Relaxed structures from a DFT study of N on O's site near the interface of amorphous Al2O3 on amorphous InGaZn4O7

They can include metastable forms and reference structures, such as a clean host or a free molecule. Learned potentials proposed many of the starting structures, and made any amorphous part.

A periodic cell (Al104Ga22In22NO309Zn88, charge +2, net moment 1 μB), relaxed in HSE06:
546
Lattice="11 11 0 -11 11 0 0 0 25.5228" pbc="T T T"
Al -7.371 12.34 0.038
Zn 3.56 15.393 0.048
Zn 3.564 4.367 0.052
O -2.436 18.786 0.144
Zn 0.554 1.337 0.206
O -2.442 7.747 0.171
Zn 0.571 12.357 0.16
O -5.468 14.923 0.189
O 5.508 14.879 0.163
Al -0.311 4.563 0.325
Zn 5.097 8.631 0.345
Al -0.319 15.613 0.323
Zn 2.236 17.971 0.346
Zn 2.226 6.969 0.364
Zn -0.489 7.867 0.435
Zn -5.913 8.662 0.36
Zn -0.483 18.939 0.425
O 7 9.733 0.546
Ga -4.334 11.501 0.486
Ga 6.644 11.502 0.486
O -3.99 9.726 0.564
In -3.43 5.824 0.662
In -3.417 16.851 0.67
O -7.807 8.843 0.762
O 3.202 8.826 0.75
O 2.999 5.605 1.414
O -4.987 7.211 1.408
O 6.017 7.211 1.41
Zn -2.364 13.312 1.418
Zn 8.621 13.289 1.412
O 2.998 16.622 1.425
O 3.958 12.845 1.654
O -7.049 12.883 1.692
O -0.566 1.554 1.84
O -0.542 12.561 1.811
O -3.224 3.978 2.054
O -0.128 4.466 2.11
O 0.877 7.577 2.094
In -3.255 8.446 2.109
In 7.752 8.476 2.091
O -4.116 12.36 2.102
O 6.87 12.36 2.092
O -3.214 14.988 2.067
O -0.126 15.494 2.106
O 0.87 18.613 2.083
In -5.26 14.195 2.267
In 5.725 14.196 2.254
Zn -6.53 6.529 2.371
Zn 4.47 6.519 2.362
O -2.334 17.608 2.541
Zn 1.372 5.678 2.572
O -2.332 6.583 2.555
Zn -8.631 8.904 2.608
Zn 2.374 8.886 2.59
Zn 1.37 16.714 2.571
Zn -0.31 10.895 2.76
Zn 10.727 10.903 2.825
O -1.459 9.343 2.955
O -9.31 10.691 3.045
O 1.68 10.682 3.011
Ga -7.935 11.966 3.047
Ga 3.065 11.965 3.015
O -1.464 20.369 2.96
Zn 0.352 13.805 3.142
Zn 0.343 2.795 3.166
O -6.113 15.879 3.303
O 4.891 15.882 3.303
Zn -0.5 7.681 3.535
Zn -0.505 18.699 3.522
In -2.056 4.819 3.636
O -7.197 7.917 3.615
O 3.796 7.905 3.612
O 6.957 9.576 3.639
In -2.043 15.835 3.626
O -4.032 9.566 3.65
O 2.188 2.447 3.813
O -6.579 11.016 3.827
O 4.399 11.014 3.826
Zn -4.665 11.631 3.841
Zn 6.313 11.636 3.841
O 2.198 13.445 3.785
Zn 5.283 8.938 4.433
Zn -5.721 8.953 4.441
O -5.452 13.536 4.366
O 5.546 13.538 4.354
O 1.975 16.457 4.441
O 1.964 5.453 4.45
In 3.464 3.862 4.619
Ga -2.345 9.984 4.609
Ga 8.643 9.994 4.608
In 3.465 14.859 4.622
O -0.779 3.404 4.696
O -0.77 14.406 4.675
Zn -5.222 5.719 4.837
O 10.282 11.147 4.814
O -0.718 11.15 4.77
Zn -5.233 16.725 4.83
O 0.942 19.375 4.845
O 0.947 8.391 4.864
O -1.029 6.314 5.035
O -1.028 17.313 5.019
Zn 2.626 7.298 5.082
Zn 1.07 10.35 5.057
Zn 2.627 18.307 5.075
Zn -9.962 10.315 5.218
O -3.406 5 5.287
O -3.409 16.017 5.267
O -3.32 11.404 5.364
O 7.665 11.414 5.358
O -4.625 7.365 5.574
O 6.358 7.371 5.568
In 0.394 4.833 5.749
Zn -6.717 11.511 5.7
Zn 4.238 11.485 5.702
In 0.403 15.83 5.731
O -2.058 8.627 5.831
O -2.072 19.625 5.815
Ga -2.852 6.843 5.925
Zn -1.577 12.526 5.931
Ga -2.866 17.846 5.902
Zn 9.415 12.525 5.953
O -6.348 15.641 6.081
O 4.661 15.631 6.087
O -5.962 9.74 6.207
O 5.023 9.729 6.193
O -8.563 11.248 6.209
O 2.383 11.202 6.195
In -4.538 14.228 6.178
In 6.451 14.212 6.188
In -0.217 7.95 6.592
In -0.229 18.936 6.574
O 1.8 3.585 6.713
O 1.806 14.582 6.69
O 3.274 18.703 6.847
O 3.256 7.671 6.867
Zn -4.384 10.788 6.897
Zn 6.591 10.796 6.885
Zn 1.51 1.674 6.993
O -5.609 12.459 7.024
O 5.353 12.453 7.005
Zn 1.521 12.662 7.019
O -2.792 13.467 7.141
Zn -5.642 8.113 7.229
Zn 5.324 8.113 7.227
O 8.194 13.443 7.168
O 0.554 6.148 7.446
Zn -8.142 9.589 7.418
Zn 2.815 9.57 7.402
O 0.575 17.163 7.416
O 0.802 20.46 7.452
O -0.284 1.467 7.615
O 0.824 9.329 7.646
O -0.292 12.447 7.595
O -2.276 17.856 7.726
O -2.282 6.85 7.757
Zn 4.693 5.14 7.96
Zn 4.705 16.122 7.972
O -4.737 15.047 8.189
O 6.27 15.032 8.21
Zn 2.345 17.789 8.24
Zn 2.296 6.815 8.285
O -4.268 9.605 8.418
O 6.721 9.641 8.42
Ga 1.988 14.832 8.542
Zn -1.281 2.839 8.581
Ga 1.972 3.826 8.557
O -5.375 6.749 8.562
O 5.618 6.762 8.562
Zn 0.07 10.801 8.603
Zn -6.753 12.195 8.568
Zn 4.243 12.17 8.575
Zn -1.273 13.847 8.551
Zn 0.081 21.805 8.61
Zn -3.983 13.377 8.794
Zn 7.018 13.362 8.819
Zn -3.677 16.6 8.849
Zn -3.666 5.596 8.857
O 3.836 10.283 8.927
O 2.57 13.112 8.902
Zn -0.721 16.711 8.949
Zn -0.728 5.705 8.99
O -7.15 10.317 8.956
O -8.409 13.133 8.971
O 3.137 5.098 9.131
In -2.721 8.469 9.118
In 8.263 8.474 9.056
O 3.14 16.113 9.129
O -2.182 4.435 9.415
O -2.174 15.455 9.368
O 0.419 3.983 9.489
O 0.426 15.012 9.457
O -1.507 10.076 9.619
O 9.501 10.053 9.607
O -5.306 12.424 9.924
O 5.702 12.395 9.927
O 2.428 18.717 9.875
O 2.45 7.592 9.993
Zn -5.319 10.222 10.061
Zn 5.649 10.212 10.08
O -2.413 13.027 10.085
O 8.591 12.993 10.123
O 1.158 10.946 10.242
O -9.84 10.927 10.254
O -0.474 18.104 10.272
O -0.486 7.031 10.369
O -3.433 7.053 10.449
Zn -5.45 7.264 10.422
Zn 5.542 7.291 10.427
O -3.442 18.077 10.415
In -8.137 9.607 10.716
In 2.82 9.58 10.669
Ga -2.436 11.323 10.739
Ga 8.54 11.268 10.727
In -8.865 12.655 10.986
In 2.139 12.67 10.963
Ga -2.524 14.673 11.124
Ga 1.162 18.221 11.07
Ga -2.535 3.639 11.157
Zn 3.475 5.173 11.16
Ga 1.137 7.187 11.184
Zn 3.515 16.096 11.23
O -6.227 8.833 11.265
O 4.727 8.829 11.27
Zn -0.253 9.84 11.261
O -3.822 10.349 11.303
O 7.165 10.297 11.312
Zn -0.249 20.788 11.256
Zn 0.412 4.342 11.449
Ga 5.409 13.442 11.393
Ga -5.536 13.472 11.389
O 6.655 14.827 11.439
O -4.339 14.89 11.355
Zn 0.411 15.407 11.431
O 3.721 14.174 11.528
O -7.219 14.251 11.655
Zn -1.961 17.936 11.68
Zn -1.984 6.898 11.777
O 3.482 11.306 11.781
O -7.558 11.328 11.883
O -1.395 15.96 11.894
O -1.376 4.859 11.971
O -6.007 6.119 11.979
O 4.949 6.136 11.964
O 1.2 8.814 12.027
O 1.216 19.787 12.03
O 9.748 11.211 12.113
O -1.226 11.297 12.117
O 0.698 13.621 12.128
O 1.751 16.758 12.094
O 0.698 2.551 12.19
O 1.698 5.674 12.188
O -1.606 8.636 12.616
Zn -4.489 16.314 12.748
O -1.596 19.577 12.674
Zn -4.471 5.288 12.815
O -2.452 13.633 12.922
Ga -0.808 1.709 12.968
O -2.421 2.615 12.989
Zn -6.239 7.838 12.991
Zn 4.566 7.808 12.993
Zn 7.698 9.485 12.982
Zn -3.222 9.608 12.981
Ga -0.794 12.813 13.005
O -5.308 12.578 13.09
O 5.616 12.601 13.135
Al 4.052 11.53 13.401
Al -6.861 11.637 13.452
O -2.922 6.183 13.701
Zn 0.007 8.751 13.663
Zn -6.793 14.498 13.715
O -3.039 17.209 13.713
Zn 0.062 19.63 13.673
Zn -1.219 5.217 13.915
O 2.835 7.521 13.931
Zn -1.345 16.347 13.858
O 3.048 18.614 13.908
O 6.262 8.322 14.047
Zn 4.291 14.248 13.998
Al 2.074 17.12 14.04
O -4.624 8.296 14.13
Ga -3.857 13.351 14.089
Ga 7.121 13.363 14.086
Zn 1.519 13.804 14.148
Al 1.736 6.035 14.162
O 3.116 12.693 14.221
O -7.764 12.895 14.224
Zn 1.47 2.629 14.313
O 0.126 6.912 14.311
O 4.143 9.984 14.322
O -4.799 14.994 14.255
O 6.209 15.014 14.341
O 2.805 15.494 14.264
O 0.343 17.805 14.342
O -6.744 10.093 14.376
O 0.446 4.38 14.507
O 0.093 12.405 14.49
O -0.177 15.055 14.465
O -0.04 1.389 14.554
N 3.306 4.998 14.61
O -3.737 10.642 14.568
O 7.147 10.628 14.555
O -9.744 9.8 14.774
O 1.203 9.786 14.81
Al 2.748 8.944 14.943
Al -8.14 9.038 14.936
Al -3.387 7.305 15.012
Al -3.617 18.282 15.013
Al 5.718 9.745 15.188
Al -5.158 9.753 15.217
Al -10.737 11.028 15.579
Al 0.319 11.111 15.581
O 3.868 5.25 15.814
O 7.816 12.843 15.762
O -3.165 12.925 15.808
O -1.934 7.907 15.929
O 9.634 10.317 15.892
O -1.325 10.51 15.949
Al 8.068 11.11 15.934
Al -2.942 11.21 16.015
Al -4.836 15.593 15.967
Al 5.914 15.709 16.037
O -2.217 18.692 16.043
O 6.322 6.35 16.07
Al -0.208 6.965 16.076
O 4.569 14.205 16.136
O 4.447 16.695 16.068
O 2.005 17.068 16.059
Al 0.42 17.79 16.136
Al -0.05 14.959 16.17
Al 3.073 15.424 16.174
O 1.836 3.162 16.274
O 1.419 5.993 16.323
O -4.035 6.272 16.286
O 1.61 14.285 16.309
Al 0.46 4.436 16.362
O -5.85 14.177 16.419
O -1.123 5.478 16.51
O 5.244 11.142 16.525
O -5.398 11.158 16.498
O 3.055 8.337 16.55
O -7.85 8.545 16.584
O 6.29 8.877 16.633
O -4.665 8.827 16.682
O -3.262 15.312 16.775
O -0.643 16.57 16.782
Al -7.531 14.398 16.869
O -3.686 4.022 17.019
O 0.338 19.318 17.031
Al -1.349 19.89 16.952
O 0.256 8.347 17.109
Al -1.319 9.146 17.051
O -10.278 11.603 17.094
O 0.836 11.589 17.11
Al 4.688 12.728 17.078
O -0.977 14.026 17.253
Al 3.118 6.219 17.366
Al -5.691 12.636 17.392
Al 3.45 17.525 17.389
Al -2.676 5.418 17.469
Al 7.57 13.332 17.495
Al -2.774 13.695 17.481
Al 1.2 2.128 17.634
O -7.438 12.721 17.629
Al 1.576 13.029 17.575
Al -2.24 16.494 17.592
O -0.098 3.351 17.694
Al 6.218 7.37 17.684
O 7.618 11.057 17.686
Al -4.659 7.484 17.843
Al 1.879 8.619 17.837
O -3.199 10.883 17.762
Al 5.984 10.185 17.933
Al 1.946 19.824 17.867
Al -4.874 10.193 17.952
O 3.215 12.491 17.982
O 3.111 15.754 17.973
O 3.108 4.539 18.129
O 5.96 13.281 18.248
O 4.844 6.398 18.277
O -4.418 13.459 18.355
O -6.068 6.651 18.465
O -3.34 17.575 18.464
O -3.335 6.65 18.621
O 2.307 7.131 18.631
O 9.428 9.47 18.616
O 2.37 18.29 18.6
O 8.862 12.933 18.687
O -1.48 9.458 18.765
O -8.776 10.285 18.789
O 2.181 9.987 18.863
O 5.817 8.724 18.979
O -1.994 12.871 18.992
O 1.129 13.986 18.978
Al -1.05 3.257 19.149
O -2.062 4.633 19.075
O -5.085 8.892 19.105
Al 8.959 11.171 19.148
O -5.842 11.397 19.117
Al -0.713 14.135 19.144
O -1.838 15.602 19.131
Al -7.893 11.887 19.209
O 1.869 2.348 19.256
Al -1.979 11.148 19.287
O 5.05 11.063 19.317
Al 3.289 11.285 19.273
Al 2.486 15.229 19.513
Al 5.591 14.137 19.735
Al 2.669 3.996 19.781
Al -4.997 14.108 19.858
O -4.667 4.713 20.045
O 1.152 5.149 20.005
Al 5.148 5.935 19.979
Al -0.995 19.596 20.028
Al -5.886 5.981 20.081
Al -0.998 8.488 20.117
O -4.517 15.764 20.097
O 1.09 16.339 20.067
Al -2.867 16.693 20.132
O 0.737 19.509 20.087
Al -2.949 5.702 20.17
O 0.717 8.362 20.222
O 10.659 11.287 20.192
O -6.799 13.984 20.199
O 3.847 14.113 20.154
Al 1.963 6.893 20.327
O -0.29 11.243 20.337
Al 2 18.001 20.319
Al -9.755 10.222 20.386
O -1.73 18.091 20.374
O -1.703 6.988 20.477
Al 4.993 8.64 20.541
Al 1.181 10.099 20.48
O 7.77 10.942 20.482
Al -6.012 8.676 20.589
O -3.199 10.834 20.571
O 3.511 16.605 20.639
O 3.599 5.48 20.651
Al -4.871 11.339 20.682
O -0.448 3.006 20.806
O 2.459 11.362 20.826
Al 6.084 11.358 20.835
O -8.452 11.383 20.859
O 3.287 8.285 20.959
O -7.72 8.352 20.98
O -0.465 14.062 20.976
O 5.822 7.153 21.119
O 5.841 13.076 21.117
O -5.172 7.19 21.185
O -4.861 13.021 21.253
Al 0.557 4.343 21.409
Al 0.548 15.42 21.448
Al -0.216 1.407 21.63
O 5.32 9.97 21.631
O -5.699 10.076 21.583
O -1.51 20.242 21.596
O -1.489 9.174 21.681
Al -0.252 12.452 21.695
Al -6.498 13.55 21.937
Al 4.215 13.625 21.879
O 2.193 3.764 21.961
O -2.688 5.555 22.027
O -2.597 16.603 21.985
O 1.822 6.566 22.109
O 2.147 14.801 22.061
O 1.802 17.667 22.13
Al -1.975 18.356 22.131
Al -1.991 7.294 22.207
Al 8.405 10.545 22.174
O -10.105 10.166 22.342
Al -2.586 10.496 22.267
O 0.964 10.035 22.413
Al 3.305 5.293 22.505
O -1.762 12.141 22.544
O 9.25 12.181 22.482
Al 3.252 16.349 22.519
Al -8.622 11.334 22.604
Al 2.34 11.3 22.617
Al 2.979 8.031 22.725
Al -8.04 8.076 22.75
O -6.97 12.133 22.833
O 3.948 12.136 22.796
O 4.684 15.083 22.822
O 1.089 1.662 22.892
O -0.257 4.767 22.923
O 6.842 11.349 22.93
O 1.074 12.62 22.94
O -6.244 15.051 22.854
Al 5.982 7.213 23.034
O -3.38 7.937 23.022
O 7.622 7.96 22.954
O -0.239 15.872 22.975
O -6.807 6.831 23.148
O 4.222 6.793 23.13
Al -5.041 7.222 23.095
O -4.114 11.258 23.122
O -0.573 18.551 23.221
Al -2.084 4.593 23.341
O -0.565 7.451 23.268
Al -2.067 15.647 23.338
Al -0.376 9.27 23.396
Al 5.072 10.544 23.362
Al -5.891 10.581 23.369
O -3.434 14.407 23.403
O 7.532 14.38 23.392
Al -0.396 20.361 23.361
O -7.755 9.848 23.466
O 3.281 9.805 23.463
Al 7.908 12.668 23.536
Al 0.822 6.323 23.64
Al -3.1 12.675 23.555
Al 0.789 17.398 23.646
Al 1.664 3.249 23.748
O 8.944 9.986 23.849
Al 1.632 14.291 23.776
O -1.996 9.928 23.922
O 2.272 5.045 24.049
Al -4.929 15.243 24.04
Al 6.019 15.217 24.001
O -5.271 8.869 24.063
O 5.759 8.862 24.061
O 2.263 16.119 24.099
O -4.482 5.876 24.214
O 1.949 7.823 24.186
O -4.43 16.902 24.188
O 1.916 18.887 24.211
Al 7.698 8.899 24.512
Al -3.293 8.9 24.556
O -7.966 13.726 24.745
O 3.001 13.75 24.757
Al 2.127 9.541 24.971
Al -8.886 9.58 24.996
O 0.406 3.152 25.082
O -1.927 4.739 25.116
O 0.319 9.475 25.103
O -5.951 11.386 25.113
O 5.06 11.406 25.05
O 0.377 14.187 25.085
O -1.935 15.774 25.122
O 0.287 20.569 25.068
O -2.975 12.51 25.281
O 8.02 12.472 25.256
O 0.356 6.123 25.405
O 2.175 11.311 25.415
O 0.323 17.188 25.408
O -8.826 11.33 25.479
Al 3.623 12.341 25.51
